compound; symmetry; system; theory; RPBE ΔE_ads(*H) [eV]
cubic ScCo3C (100); Pm-3m; slab: large; RPBE; -1.08
monoclinic Cu2ZnSiTe2Se2 (20-1); C2; -; RPBE; 0.18
orthorhombic Pd3B (001); Pnma; -; RPBE; -0.26
hexagonal VWSe2S2 (11-28); P-6m2; -; RPBE; -0.65
tetragonal Zr2TaGe2 (211); P4/mbm; -; RPBE; -1.201
hexagonal YPt3Al2 (0001); P63/mmc; -; RPBE; -0.46
orthorhombic Fe5Ni3 (221); Cmmm; -; RPBE; -0.515
Ba3O; Cmme; (001) surface; RPBE; -0.38